Computed values

* MgIn₂GeO₆ (R3): DFT-PBEsol electron effective mass 0.23 mₑ